Simulation summary

crystal & symmetry & theory & remark & mixing energy relative to Cu3TaTe4 and Cu3TaSe4 in the P-43m structure [meV/atom] \\
\hline
orthorhombic Cu3TaTe2Se2 & Cmm2 & DFT-r2SCAN & doubtful: it includes the strain energy of another functional's geometry & 1.199 \\
Cu3TaTeSe3 & R3m & DFT-r2SCAN & doubtful: it includes the strain energy of another functional's geometry & -0.435 \\